HSE06 run on cubic indium sesquioxide, cadmium incorporated on the indium sublattice (Cd_In), charge +1, spin 1, on the In site with 6 O at a mean 2.19 Å, about C2 symmetry, nucleus: In with 6 O at 2.13 to 2.19 Å, 2.19 Å from the atom with the most spin, mean of 2 alike (remark: a lower, rearranged state exists; the isotropic part lacks core polarization) finished: isotropic ¹¹⁵In hyperfine coupling a = -71.7 MHz, axial ¹¹⁵In hyperfine coupling b (A∥ = a + 2b) = -1.39 MHz